Computed values

## gaseous TaH2(CH3)3
ωB97X-D3(BJ) results
dipole moment: 2.53 D

## bare (100)-oriented MgO substrate, etch step COF2(g) → COF (on 1 Mg and 1 O) + F (on 2 Mg), with the surface's Mg-O parted (COF2 breaking its C-F bond), lateral cell size: 1.41 nm²
r²SCAN+rVV10 results
remark: the saddle covers only a later part of the step; the saddle may be that of another motion
F-C distance at the transition state (a bond that the reaction breaks): 3.29 Å

## Mg on Ga's site near the interface of amorphous HfO2 on amorphous InGa3Zn2O8, 0.5 Å into the amorphous InGa3Zn2O8 from interface 2, at a site bonded to 4 O
TASK results
remark: one site in one model; a metastable level in HSE06; involves a charge at which the stack's own anions bond to each other; the same calculation in HSE06 missed its lab check
transition level above valence band of amorphous InGa3Zn2O8 (+1/0): 0.63 eV

## SiO₂ (amorphous, dried, strained and exposed Si, free OH: 1.4/nm²), Cl atom (bonded to Ta; one of 5 alike) of intact adsorbed TaCl5, coverage 0.69 × 10¹⁴ cm⁻²
PBEsol ΔSCF on r²SCAN+rVV10 geometries results
remark: not checked against measurements; one small patch, and a learned potential made the glass; the surface is metastable, as it has a lower form; at best metastable, as a reacted form is lower; a bond of the surface opens
core-level Cl 2p3/2 binding-energy shift (relative to Cl bonded to Ta in gaseous TaCl5, a mean over 5 such atoms): -2.79 eV

## fluorinated monoclinic ZrO2(-111), with 18.0 F per nm², ligand transfer F* + AlH(CH3)2 → H* + AlF(CH3)2, which hands H to a top Zr atom (originally bonded to 5 F and 3 O), 1.33 nm² cell
RPBE//r²SCAN+rVV10 results
remark: r2SCAN+rVV10 missed its lab check on barriers; a higher saddle may lie on the way; a lower path may exist; the saddle may be that of another motion; the starting site has a lower form; the surface is metastable, as it has a lower form
activation barrier (from the adsorbed state): 0.45 eV
transition-state energy (relative to the separated reactants): -0.12 eV
reverse barrier (from the adsorbed products): 0.18 eV

## β-Ga2O3 (space group C2/m), Fe on Ga's site, charge -1, spin 2, on the Ga site with 6 O at a mean 2.00 Å, about Cs symmetry, nucleus: O with 3 Ga at 1.84 to 2.04 Å and 1 Fe at 2.10 Å, 2.1 Å from the atom with the most spin, mean of 3 alike
HSE results
isotropic ¹⁷O hyperfine coupling a: -9.28 MHz
axial ¹⁷O hyperfine coupling b (A∥ = a + 2b): -1.78 MHz
net spin on the atom (in its Voronoi cell): 0.037 electrons
net s spin on the atom (in its PAW sphere): 0.004 electrons
net p spin on the atom (in its PAW sphere): 0.023 electrons

## C at the Ir/TaN coincidence phase boundary, (111) plane of Ir against the N-terminated (0001) plane of WC-type TaN, interfacial solute density of one atom per 1.02 nm², 16:13 surface cells in coincidence at 13.9°, TaN side strained by 2.7% and 2.7%
RPBE results
remark: the same calculation in r2SCAN missed its lab check; an idealized interface, with no sites tried inside the TaN; the fracture surfaces are metastable
Rice-Wang change in the work of separation per solute atom (negative if embrittling) (solute on the TaN fracture surface): 0.83 eV

## rhodium silicide (space group Pnma, #62), Ni dopant on a Rh site (NiRh)
PBEsol on r²SCAN geometries results
remark: not checked against measurements
solution energy (against bulk Ni and bulk Rh): 0.72 eV